- a-In–Ga–Zn–O with cation ratio In:Ga:Zn = 1:1:2, O atom (bonded to 1 Ga and 2 Zn; 3.14 Å from the defect) (the higher in shift of 2 such) at an O vacancy (charge 0; the missing O was bonded to 1 Ga and 3 Zn; nearest metals Ga at 1.4 Å, Zn at 1.7 Å, Zn at 1.7 Å, Zn at 2.3 Å and Zn at 3.3 Å): r2SCAN (remark: not checked against measurements; a learned potential made the glass; with the core hole its sign may differ) initial-state O 1s binding-energy shift (relative to its element's mean in the defect-free film) -0.04 eV, initial-state O 1s binding-energy shift (relative to the same atom without the defect) 0.03 eV
- a-In–Ga–Zn–O with cation ratio In:Ga:Zn = 1:4:1, O atom (bonded to 1 In and 2 Ga; 3.55 Å from the defect) at an O vacancy with one H 2.6 Å away (charge -1; as H on metal; the missing O was bonded to 1 In and 2 Ga; the metals nearest to the vacant site are Ga at 1.4 Å, In at 1.9 Å, Ga at 2.1 Å, Zn at 3.1 Å and Ga at 3.4 Å): r2SCAN (remark: not checked against measurements; a learned potential made the glass; metals trap two of the electrons, and in HSE06 such forms are almost never as stable as charge +1; without the cell's charged background, about 0.2 eV higher per unit of positive charge; with the core hole its sign may differ) initial-state O 1s binding-energy shift (relative to its element's mean in the defect-free film) -0.18 eV, initial-state O 1s binding-energy shift (relative to the same atom without the defect) -0.13 eV
- non-crystalline Ga2O3, O atom (bonded to 3 Ga; 2.55 Å from the defect) at interstitial H (charge -1; as H on metal; nearest metals Ga at 1.6 Å, Ga at 1.9 Å, Ga at 2.9 Å, Ga at 3.0 Å and Ga at 3.4 Å): r2SCAN (remark: not checked against measurements; a learned potential made the glass; usually not the lowest form at this charge; includes a lasting rearrangement of the glass; without the cell's charged background, about 0.2 eV higher per unit of positive charge; with the core hole its sign may differ) initial-state O 1s binding-energy shift (relative to its element's mean in the defect-free film) -0.22 eV, initial-state O 1s binding-energy shift (relative to the same atom without the defect) -0.19 eV
- a-InZnO (In:Zn = 1:2), O atom (bonded to 4 Zn; to 1 In and 4 Zn without the defect; 2.63 Å from the defect) at an O vacancy holding one H (charge -1; as H on metal; the missing O was bonded to 3 Zn; nearest metals Zn at 1.7 Å, Zn at 1.7 Å, Zn at 2.8 Å, Zn at 3.1 Å and In at 3.1 Å): r2SCAN (remark: not checked against measurements; a learned potential made the glass; it may ionize in a larger cell; metals trap two of the electrons, and in HSE06 such forms are almost never as stable as charge +1; includes a lasting rearrangement of the glass; without the cell's charged background, about 0.2 eV higher per unit of positive charge; with the core hole its sign may differ) initial-state O 1s binding-energy shift (relative to its element's mean in the defect-free film) 0.12 eV, initial-state O 1s binding-energy shift (relative to the same atom without the defect) 0.14 eV